1. danburite (CaSi₂B₂O₈): r²SCAN cohesive energy 6.57 eV per atom
2. zinc-blende ZnS (F4̄3m), at the r²SCAN equilibrium geometry: AFQMC cohesive energy 3.21 eV per atom [observed: cohesive energy 3.17 eV per atom (sphalerite)]
3. berthierite (FeSb₂S₄) (Pnma): r²SCAN cohesive energy 3.42 eV per atom
4. Ge2 Na2 Se6 Zn1 (I4/mcm): r²SCAN cohesive energy 3.15 eV per atom